{"formula": "LaPd2Ge2", "sg": "I4/mmm", "case": "r2SCAN structure", "xc": "LAK", "product ρλ of resistivity and mean free path (constant mean free path, along a) [×10⁻¹⁶ Ω m²]": 15.7, "product ρλ of resistivity and mean free path (constant mean free path, along c) [×10⁻¹⁶ Ω m²]": 8.63, "product ρλ of resistivity and mean free path (constant mean free path, from the conductivity's mean over directions) [×10⁻¹⁶ Ω m²]": 12.3}
{"formula": "NiSb2", "sg": "Pnnm", "case": "r2SCAN structure, axes c < a < b", "xc": "DFT-PBEsol", "product ρλ of resistivity and mean free path (constant mean free path, along a) [×10⁻¹⁶ Ω m²]": 13.2, "product ρλ of resistivity and mean free path (constant mean free path, along b) [×10⁻¹⁶ Ω m²]": 16.4, "product ρλ of resistivity and mean free path (constant mean free path, along c) [×10⁻¹⁶ Ω m²]": 12.2, "product ρλ of resistivity and mean free path (constant mean free path, from the conductivity's mean over directions) [×10⁻¹⁶ Ω m²]": 13.7}
{"formula": "Ni3AuSi6", "sg": "R-3m", "case": "r2SCAN structure", "xc": "LAK", "product ρλ of resistivity and mean free path (constant mean free path, along a) [×10⁻¹⁶ Ω m²]": 13.3, "product ρλ of resistivity and mean free path (constant mean free path, along c) [×10⁻¹⁶ Ω m²]": 65.9, "product ρλ of resistivity and mean free path (constant mean free path, from the conductivity's mean over directions) [×10⁻¹⁶ Ω m²]": 18.1}
{"formula": "B2 LaIn", "case": "r2SCAN structure", "xc": "DFT-HSE06", "remark": "the lattice has imaginary phonons at 295 K in one or more functionals", "product ρλ of resistivity and mean free path (constant mean free path) [×10⁻¹⁶ Ω m²]": 35.1}
{"formula": "Pd2Al", "sg": "Pnma", "case": "r2SCAN structure, axes b < a < c", "xc": "r2SCAN + spin-orbit coupling", "product ρλ of resistivity and mean free path (constant mean free path, along a) [×10⁻¹⁶ Ω m²]": 20.1, "product ρλ of resistivity and mean free path (constant mean free path, along b) [×10⁻¹⁶ Ω m²]": 11.2, "product ρλ of resistivity and mean free path (constant mean free path, along c) [×10⁻¹⁶ Ω m²]": 10.8, "product ρλ of resistivity and mean free path (constant mean free path, from the conductivity's mean over directions) [×10⁻¹⁶ Ω m²]": 12.9}
{"formula": "L12 TiIr3", "sg": "Pm-3m", "case": "r2SCAN structure", "xc": "DFT-HSE06", "product ρλ of resistivity and mean free path (constant mean free path) [×10⁻¹⁶ Ω m²]": 9.44}
{"formula": "WNiP2", "sg": "P63/mmc", "case": "r2SCAN structure", "xc": "DFT-r2SCAN", "product ρλ of resistivity and mean free path (constant mean free path, along a) [×10⁻¹⁶ Ω m²]": 21.8, "product ρλ of resistivity and mean free path (constant mean free path, along c) [×10⁻¹⁶ Ω m²]": 19.9, "product ρλ of resistivity and mean free path (constant mean free path, from the conductivity's mean over directions) [×10⁻¹⁶ Ω m²]": 21.1}
{"formula": "YMgAl", "sg": "P-62m", "case": "r2SCAN structure", "xc": "DFT-HSE06", "product ρλ of resistivity and mean free path (constant mean free path, along a) [×10⁻¹⁶ Ω m²]": 113, "product ρλ of resistivity and mean free path (constant mean free path, along c) [×10⁻¹⁶ Ω m²]": 41.7, "product ρλ of resistivity and mean free path (constant mean free path, from the conductivity's mean over directions) [×10⁻¹⁶ Ω m²]": 71.9}
{"formula": "LaRhIn", "sg": "P-62m", "case": "r2SCAN structure", "xc": "DFT-PBEsol", "product ρλ of resistivity and mean free path (constant mean free path, along a) [×10⁻¹⁶ Ω m²]": 21.8, "product ρλ of resistivity and mean free path (constant mean free path, along c) [×10⁻¹⁶ Ω m²]": 11.9, "product ρλ of resistivity and mean free path (constant mean free path, from the conductivity's mean over directions) [×10⁻¹⁶ Ω m²]": 17.1}
{"formula": "YRh3B2", "sg": "P6/mmm", "case": "r2SCAN structure", "xc": "DFT-r2SCAN", "product ρλ of resistivity and mean free path (constant mean free path, along a) [×10⁻¹⁶ Ω m²]": 29.7, "product ρλ of resistivity and mean free path (constant mean free path, along c) [×10⁻¹⁶ Ω m²]": 5.77, "product ρλ of resistivity and mean free path (constant mean free path, from the conductivity's mean over directions) [×10⁻¹⁶ Ω m²]": 12.5}
{"formula": "CrB-type NiB", "xc": "DFT-r2SCAN", "remark": "not checked against measurements", "product ρλ of resistivity and mean free path (constant mean free path, along a) [×10⁻¹⁶ Ω m²]": 14.4, "product ρλ of resistivity and mean free path (constant mean free path, along b) [×10⁻¹⁶ Ω m²]": 10.8, "product ρλ of resistivity and mean free path (constant mean free path, along c) [×10⁻¹⁶ Ω m²]": 8.69, "product ρλ of resistivity and mean free path (constant mean free path, averaged over directions) [×10⁻¹⁶ Ω m²]": 10.8}
{"formula": "BaTaSe3", "sg": "P63/mmc", "case": "r2SCAN structure", "xc": "LAK", "remark": "without dispersion, so weakly bound layers or chains may lie too far apart", "product ρλ of resistivity and mean free path (constant mean free path, along a) [×10⁻¹⁶ Ω m²]": 93.5, "product ρλ of resistivity and mean free path (constant mean free path, along c) [×10⁻¹⁶ Ω m²]": 27.6, "product ρλ of resistivity and mean free path (constant mean free path, from the conductivity's mean over directions) [×10⁻¹⁶ Ω m²]": 52.1}
{"formula": "alpha-ThSi2-type LaSi2", "sg": "I41/amd", "xc": "LAK", "remark": "not checked against measurements", "product ρλ of resistivity and mean free path (constant mean free path, along a) [×10⁻¹⁶ Ω m²]": 14.2, "product ρλ of resistivity and mean free path (constant mean free path, along c) [×10⁻¹⁶ Ω m²]": 15.8, "product ρλ of resistivity and mean free path (constant mean free path, averaged over directions) [×10⁻¹⁶ Ω m²]": 14.7}
{"formula": "La2Ir3Ge5", "sg": "Ibam", "case": "r2SCAN structure, axes c < a < b", "xc": "DFT-PBEsol", "product ρλ of resistivity and mean free path (constant mean free path, along a) [×10⁻¹⁶ Ω m²]": 32.7, "product ρλ of resistivity and mean free path (constant mean free path, along b) [×10⁻¹⁶ Ω m²]": 33.4, "product ρλ of resistivity and mean free path (constant mean free path, along c) [×10⁻¹⁶ Ω m²]": 29.4, "product ρλ of resistivity and mean free path (constant mean free path, from the conductivity's mean over directions) [×10⁻¹⁶ Ω m²]": 31.8}
{"formula": "CaPd5", "sg": "P6/mmm", "xc": "DFT-PBEsol", "remark": "not checked against measurements", "product ρλ of resistivity and mean free path (constant mean free path, along a) [×10⁻¹⁶ Ω m²]": 11.7, "product ρλ of resistivity and mean free path (constant mean free path, along c) [×10⁻¹⁶ Ω m²]": 6.50, "product ρλ of resistivity and mean free path (constant mean free path, averaged over directions) [×10⁻¹⁶ Ω m²]": 9.22}
{"formula": "ZrPdGe", "sg": "Pnma", "case": "r2SCAN structure, axes b < a < c", "xc": "DFT-HSE06", "remark": "its Fermi surface is small, so slight doping could change this greatly", "product ρλ of resistivity and mean free path (constant mean free path, along a) [×10⁻¹⁶ Ω m²]": 250, "product ρλ of resistivity and mean free path (constant mean free path, along b) [×10⁻¹⁶ Ω m²]": 136, "product ρλ of resistivity and mean free path (constant mean free path, along c) [×10⁻¹⁶ Ω m²]": 284, "product ρλ of resistivity and mean free path (constant mean free path, from the conductivity's mean over directions) [×10⁻¹⁶ Ω m²]": 201}